Q: What does HSE06 + transition-state theory with a kT/h prefactor give for an O vacancy near the interface of amorphous Al2O3 on amorphous InGa3Zn2O8 (1.1 Å into the amorphous InGa3Zn2O8 from interface 1, total charge +2, reaction: H in the O vacancy + H on a nearby anion → the vacancy + H2) (remark: one path at one site in one model; not checked against measurements)?
A: The log10 kr (s⁻¹, ZPE-corrected, T = 125 °C) is 4.8 and the log10 kr (s⁻¹, ZPE-corrected, T = 400 °C) is 8.3.

Task: estimate the PBE0-D3(BJ)//ωB97X-D3(BJ) result for the complex formed between HF and Si(OH)(OSiH₃)₃ in the gas phase before they react to yield H₂O and SiF(OSiH₃)₃ (singlet; second reactant: a molecular model of a lone silanol; surface modeled: silica) (remark: not checked against measurements).
Answer: H − H(separated reactants) at 298 K -31.4 kJ/mol